Simulation summary

Calculations on BaH<sub>2</sub>SiP<sub>4</sub>O<sub>14</sub> (space group P-1, #2) with DFT (r2SCAN) yield a distance to the next valence band of 0.04 eV.